DFT results

Crystal  System  Method  Remark  Result
glassy InGaZnO4  Zn atom (bonded to 4 O and 1 H; to 4 O without the defect; 1.79 Å from the defect) at interstitial H (charge -1; as H on metal; nearest metals Zn at 1.7 Å, Zn at 1.8 Å, In at 2.2 Å, Zn at 2.5 Å and In at 3.2 Å)  LAK on r²SCAN geometries  such values missed their lab check; a learned potential made the glass; usually not the lowest form at this charge  ⁶⁷Zn quadrupole coupling C_Q (eQV_zz/h) 12.2 MHz
the gas-phase dissociative ionization e⁻ + ScH3 → ScH2 + H⁺ + 2 e⁻  -  r²SCAN-D4//ωB97X-D3(BJ)  not checked against measurements  thermodynamic energy threshold E_thr at 0 K 16.51 eV
reaction Ru(C6H6)(tmm)(g) + 4 CH3CH(CH3)OH(g) → Ru(s) + 4 CH3C(CH3)O(g) + 5 C2H4(g)  tmm: trimethylenemethane  optB88-vdW//rev-vdW-DF2  this method missed its lab check, putting depositions too far uphill  ΔE_rxn (electronic) 2.14 eV; reaction Gibbs energy at 200 °C with all gaseous species at partial pressures of 1 bar -1.96 eV; reaction Gibbs energy at 300 °C with all gaseous species at partial pressures of 1 bar -2.71 eV; reaction Gibbs energy at 400 °C with all gaseous species at partial pressures of 1 bar -3.46 eV
Al on In's site with added H near the interface of amorphous Al2O3 on amorphous In3GaZn2O8  2.3 Å into the amorphous In3GaZn2O8 from interface 1  HSE06  one site in one model  total spin magnetisation in charge state -1 0.00 μ_B
gaseous YF⁻  anion of: yttrium monofluoride  ωB97M-V//ωB97X-D3(BJ)  more diffuse functions might bind the anion more  spin multiplicity of the lowest electronic state 2
amorphous Si3N4 film surface with NH2 and NH site densities of 4.3 and 4.3 nm⁻², respectively  reaction Mo(PhEt)2 → Mo(PhEt)* + PhEt (Mo(PhEt)2 = bis(ethylbenzene)molybdenum) at a full inhibitor layer of acetylacetone (enol) (bound by Hacac + NH2* → C5H7O2* + NH3; 3.4 per nm²), less one molecule per cell,, 1.16 nm² surface unit cell  optB88-vdW//r²SCAN+rVV10  not checked against measurements; from a constrained structure, not a true saddle; its edge-sharing tetrahedra may be unusually reactive; one patch of a glass that a learned potential made; the slab has a lower form; the true top may be higher  E_TS relative to the separated reactants 2.08 eV; shift of the transition-state energy by the inhibitor, inhibited less uninhibited surface, each at its best site 1.58 eV
monoclinic (P21/c) Hf0.5Zr0.5O2 with Zn on 3.12% of the cation sites and compensating vacancies on 1.56% of the O sites  clamped to the polar phase's (001) plane at -2% biaxial strain, in its own lowest orientation, one quasi-random Zr16Hf15ZnO63 cell  r²SCAN+rVV10  -  density 8.040 g/cc; effective polar phonon frequency 364 cm-1
CH2OH on the Mo/Si-terminated (110) surface of tetragonal MoSi2  -  rev-vdW-DF2  -  net Bader charge of the adsorbate -0.64 e; change in work function due to adsorption of one adsorbate per 1.25 nm² -0.30 eV; maximum harmonic vibrational wavenumber of the adsorbate 3580 cm-1
aqueous oxidation of the Si-Si bond of Si(OH)3-SiH2BH3⁻ (a cluster model of boron-doped silicon) by peracetic acid  3 extra explicit waters, c(etchant) = 1 mol/L, oxidation in one step  r²SCAN-D4/SMD//B3LYP-D4  this method missed its lab check  largest free energy barrier at 25 °C measured from the reactants or any preceding minimum 43.0 kJ/mol; log10 of the Eyring rate constant per bond (s⁻¹) at 25 °C and 1 M etchant 5.3
α-quartz SiO2  complex of an interstitial hydrogen atom and a boron-on-silicon substitution, net spin moment: 1 μB for charge +1, 0 μB for charge 0  HISS  one vibration describes it poorly; such values missed their lab check  effective phonon energy at charge +1, +1/0 configuration coordinate 42 meV; HR factor, q = 0, starting at the q = +1 geometry 60; effective phonon energy at charge 0, +1/0 configuration coordinate 33 meV; emission FWHM at 0 K for electron capture in charge state +1 0.63 eV
the gas-phase dissociative ionization e⁻ + AsClBr2 → AsBr2 + Cl⁺ + 2 e⁻  -  CCSD(T)//ωB97X-D3(BJ)  not checked against measurements  thermodynamic energy threshold E_thr at 0 K 15.95 eV
tricarbonyl(1,3-cyclohexadiene)ruthenium adsorbed on bare monoclinic WO3(001)  molecular adsorption, coverage 0.92 nm⁻²  rev-vdW-DF2//r²SCAN+rVV10  not checked against measurements  adsorption energy (negative if bound) -0.71 eV
4H-SiC  interstitial oxygen atom, 4H, q = -2, n_def = 1×10²⁰ cm⁻³, without phonon-carrier scattering, isotropic average  r²SCAN + T-matrix and Boltzmann transport  this method missed its lab check on dopants that give free carriers; the defect's scattering is probably a little low  κ_L reduction at 300 K 38 %; increase in inverse thermal conductivity at 300 K 1.4 m K/kW
Gd dopant on the Zr site at the 180° (010) domain wall in orthorhombic Pca2_1 ZrO2  defect at (0, 0, 0) of the nonpolar prototype cell, charge state -1, one per 54 Å² of a wall that preserves the tetragonal pattern and polar-layer registry  r²SCAN+rVV10  not checked against measurements; the wall slides freely from some places; uncorrected for its images' field, which can attract the wall  binding energy of the defect to the domain wall, positive for attraction 0.177 eV
Sr:HfO2 in the non-polar Pbcn phase, with Sr on 3.12% of cation sites and compensating V_O on 1.56% of O sites  on a (001) polar-phase template at -2% epitaxial strain, in its own energetically favored orientation, one Hf31SrO63 quasirandom configuration  r2SCAN  not checked against measurements  total energy relative to the ferroelectric orthorhombic (Pca2_1) film 5.8 meV per formula unit
aqueous conversion of [Sc(C2H6O7P2)(H2O)5]⁺ (capped trigonal prismatic, singlet, ligand bound by 2 phosphoryl O, protonated at alcohol O and phosphoryl O ×2) to [Sc(C2H6O7P2)(H2O)4]⁺ (octahedral, singlet, ligand bound by 2 phosphoryl O, protonated at alcohol O and phosphoryl O ×2)  balanced by liquid water; ligand, in any protonation state: 1-hydroxyethane-1,1-diphosphonate  PBE0-D3(BJ)/SMD//B3LYP-D4 with no outer waters  not checked against measurements  standard Gibbs energy change at 25 °C -8.3 kJ/mol
first intermediate in the aqueous oxidation of the Si-Si bond of Si(OH)-Si at a corner of a ten-atom cage cut from silicon and capped with H, as on a (111) face (a cluster model of silicon) by H2O2  3 further explicit waters, etchant at 1 mol/L, multistep oxidation; at this point: adduct  ωB97M-V/SMD//B3LYP-D4  -  WBI of the Si–Si bond to the leaving group 0.91; IAO atomic charge at the Si centre 0.72 e; IAO charge q(Si) of the leaving atom 0.17 e
polar orthorhombic (Pca21) ZrO2 with Ca on 3.12% of the cation sites and compensating vacancies on 1.56% of the O sites  (111) film at +2% biaxial strain, one quasi-random Zr31CaO63 cell, uniform polarization reversal with the polar and spacer layers swapping roles  r²SCAN+rVV10  this method missed its lab check; real films switch at far lower fields  intrinsic coercive field from max. dE/dP along the path, forward switching 6.1 MV/cm; intrinsic coercive field from max. dE/dP along the path, backward switching 5.1 MV/cm
reaction MoO2Cl2(g) + 4 BH3(g) → Mo(s) + 2 BH2Cl(g) + 2 BH2OH(g) + H2(g)  -  optB88-vdW//rev-vdW-DF2  this method missed its lab check, putting depositions too far uphill  ΔE_rxn (electronic) -3.97 eV; reaction Gibbs energy at 200 °C with all gaseous species at partial pressures of 1 bar -3.71 eV; reaction Gibbs energy at 300 °C with all gaseous species at partial pressures of 1 bar -3.71 eV; reaction Gibbs energy at 400 °C with all gaseous species at partial pressures of 1 bar -3.70 eV
gas-phase dissociation Me2C=CH2 → CH3C(CH)CH3 + H  parent molecule: isobutene  B2GP-PLYP-D3(BJ)//ωB97X-D3(BJ)  not checked against measurements  bond dissociation energy at 0 K 4.72 eV
lone ruthenium atom on a free-standing one-layer 1T-HfS2 membrane with two S vacancies, one in each face and as near each other as possible  adatom at its adsorption site, supercell with 46 sheet atoms  r²SCAN+rVV10  -  top filled electronic level, measured from the vacuum level on the side where the atom sits -5.98 eV; lowest unoccupied eigenvalue aligned to the electrostatic vacuum potential on the atom's side -4.88 eV
missing O atom near the interface of amorphous HfO2 with amorphous Al2O3  d = 0.5 Å from interface 2 into a-Al2O3, first shell 2 Al / 1 Hf  TASK  one site in one model; a metastable level in HSE06; a nearby site is lower; a lower state of another sort isn't counted; not converged with the cell's size; a lower structure may be missing; the same calculation in HSE06 missed its lab check  defect level (+2/+1) above E_V of a-HfO2 2.66 eV
bare (110) face of RuAl  Cl atom (bonded to Al and 2 Ru of the surface) of reacted AlMe2Cl (split into C2H6Al (on Ru) and Cl (on Al and Ru)), surface coverage 1.00 nm⁻²  r²SCAN ΔSCF on r²SCAN+rVV10 geometries  not checked against measurements; other products may be lower  core-level Cl 2p3/2 binding-energy shift (relative to Cl bonded to Al in gaseous AlMe2Cl, after adding the adsorbate-free surface's work function) -1.75 eV; initial-state part of the Cl 2p3/2 shift (relative to Cl bonded to Al in gaseous AlMe2Cl, after adding the adsorbate-free surface's work function) 1.61 eV; final-state (screening) part of the Cl 2p3/2 shift (relative to Cl bonded to Al in gaseous AlMe2Cl, after adding the adsorbate-free surface's work function) -3.36 eV
thermal ALD of Rh on Rh(111) from Rh(hfac)(CO)2, then NH3  doses: 10 Pa for 2 s then 100 Pa for 10 s, with 5 s purges, hfac: hexafluoroacetylacetonate  a mean-field microkinetic model on r²SCAN+rVV10//rev-vdW-DF2 (worse than guessing on published processes)  this model missed its lab check; the model has no sink for the precursor's carbon, so any that stays limits growth; the slab's lower magnetic state isn't used  ALD window lower temperature limit, 50–400 °C scan 375 °C